Calculated properties

Ba₂CaMoO₆(110) surface (Fm3̄m), 8.8 Å film by PW91 (remark: doubtful: it includes the strain energy of another functional's geometry) → surface energy 0.98 J/m2
geikielite (MgTiO₃), (0001) surface, 9.4 Å film by SevenNet-l3i5 (machine-learned potential) → surface energy 1.61 J/m2
NiFe(110) surface (P4/nmm), 3.5 Å film by MACE-MPA-0 (machine-learned potential) → surface energy 2.14 J/m2
barite-type BaSeO₄(100) surface, 9.2 Å film by LAK (remark: doubtful: it includes the strain energy of another functional's geometry) → surface energy 0.62 J/m2